At the DFT (r2SCAN) level, Sc5Si6 [Cmmm, orthorhombic] shows a minimum over directions of the phonon-limited resistivity ρ at room temperature (r2SCAN, with SOC correction if any) of 12.72 uOhm cm.
At the DFT (r2SCAN) level, USn3 [Pm-3m, cubic] shows a volumetric mass density of 9.67 g cm⁻³, an energy relative to competing phases of -7 meV atom⁻¹, a cohesion energy of 4.06 eV per atom and a N(E_F) of 0.75 per eV per atom. When it is measured, the density is 9.95 g/cm³ (L12).
At the harmonic phonons in HSE06 (as a correction to r2SCAN's) level, LiSbO3 (lithium metaantimonate) [Pnna, orthorhombic] shows an average phonon frequency (HSE06) of 402 cm⁻¹, a zero-point vibrational energy calculated with HSE06 of 74.7 meV atom⁻¹, a HSE06 frequency of the lowest cell-doubling zone-boundary mode (imaginary modes shown as negative) of 68 cm⁻¹, a phonon ω_max (HSE06) of 808 cm⁻¹, a one-dimensional root-mean-square displacement of oxygen at 0 K (HSE06) of 0.0537 Å and a HSE06 mean force constant of O of 252 N/m.
According to DFT (r2SCAN), ZrNb2C3 [Immm, orthorhombic] has a minimum over directions of the phonon-limited resistivity ρ at room temperature (r2SCAN, with SOC correction if any) of 22.19 uOhm cm.